Q: What does ωB97X-D3(BJ) give for gaseous WH2Cl2 (name: dichlorodihydridotungsten)?
A: The Hirshfeld charge on the W atom is 0.44 e, the Hirshfeld charge on each H atom is -0.09 e, the Hirshfeld charge on each Cl atom is -0.13 e, the Hirshfeld spin population on the W atom is 1.72, the Hirshfeld spin population on each H atom is 0.03 and the Hirshfeld spin population on each Cl atom is 0.11.